compound  symmetry  method  result
rhombohedral S2Sc2Y  R-3m  r2SCAN meta-GGA  average Bader volume per Y atom 14.7 Å3; average Bader volume per Sc atom 19.9 Å3; average Bader volume per S atom 25.6 Å3
hexagonal Au3Ca5  P6_3/mcm  r2SCAN meta-GGA  average Bader volume per Ca atom 16.8 Å3; average Bader volume per Au atom 46.3 Å3
Ba4Rh3Cu  Pmm2  r2SCAN meta-GGA  average Bader volume per Ba atom 30.6 Å3; average Bader volume per Rh atom 31.3 Å3; average Bader volume per Cu atom 25.6 Å3
rhombohedral BiIn4Se8Sn  R3m  r2SCAN+rVV10  average Bader volume per Bi atom 24.7 Å3; average Bader volume per In atom 19.7 Å3; average Bader volume per Sn atom 29.9 Å3; average Bader volume per Se atom 33.9 Å3
orthorhombic NbSiTi2  Cmcm  r2SCAN meta-GGA  average Bader volume per Ti atom 12.1 Å3; average Bader volume per Nb atom 19.9 Å3; average Bader volume per Si atom 21.1 Å3
hexagonal Bi5InNb3  P6/mmm  r2SCAN+rVV10  average Bader volume per Nb atom 17.2 Å3; average Bader volume per In atom 34.8 Å3; average Bader volume per Bi atom 34.3 Å3
Sc4SbTe4  C2/m  r2SCAN+rVV10  average Bader volume per Sc atom 12.0 Å3; average Bader volume per Sb atom 38.0 Å3; average Bader volume per Te atom 40.4 Å3
tetragonal BaGe2IrSn  I4mm  r2SCAN meta-GGA  average Bader volume per Ba atom 24.9 Å3; average Bader volume per Ir atom 24.9 Å3; average Bader volume per Sn atom 24.9 Å3; average Bader volume per Ge atom 20.2 Å3